Simulation summary

Task: estimate the PBEsol ΔSCF on r²SCAN+rVV10 geometries result for a surface Rh atom (bonded to 9 Rh, and to O of the adsorbate; 0.1 Å above the adsorbate-free surface's top heavy atom; one of 2 alike) beside intact adsorbed acetylacetone (enol) on bare Rh(111) (coverage 1.01 per nm²) (remark: its lab check passed, but had no case like this).
Answer: rhodium 3d5/2 electron binding energy below the Fermi level after calibration against a single experimental peak 306.86 eV and Rh 3d5/2 chemical shift referenced to the substrate's own Rh 3d5/2 line -0.36 eV